formula & case & functional & remark & result \\
\hline
thermal ALD of MoSi2 on Si-terminated hexagonal MoSi2(10-11) from Mo((CH3)3CN)2(N(CH3)2)2, then SiH3Cl & doses: 10 Pa for 2 s then 100 Pa for 10 s, with 5 s purges & a mean-field microkinetic model on rev-vdW-DF2 (worse than guessing on published processes) & this model missed its lab check; growth from the precursor alone may be false; the model has no sink for the precursor's carbon, so any that stays limits growth; some by-products' volatility is assumed; saturation is unsure, as dense layers rebuild the surface; no growth of MoSi2, with solid Si3N4 favoured; that may be false, as this functional puts deposition too far uphill; a gap in growth may be false, as a full layer can jam in the model & net Mo growth per cycle (300 °C) 0.00 atoms/nm²; net Si growth per cycle (300 °C) 0.00 atoms/nm² \\
thermal ALD of molybdenum on Mo(110) from molybdocene dichloride, then CH3CH(CH3)OH & doses: 10 Pa for 2 s then 100 Pa for 10 s, with 5 s purges & a mean-field microkinetic model on rev-vdW-DF2 (worse than guessing on published processes) & this model missed its lab check; the precursor already loosens a ligand as it lands; the model has no sink for the precursor's carbon, so any that stays limits growth; no growth of Mo, with solid C favoured; that may be false, as this functional puts deposition too far uphill & net Mo growth per cycle (100 °C) 0.00 atoms/nm²; net Mo growth per cycle (200 °C) 0.00 atoms/nm²; net Mo growth per cycle (300 °C) 0.00 atoms/nm²; net Mo growth per cycle (400 °C) 0.00 atoms/nm² \\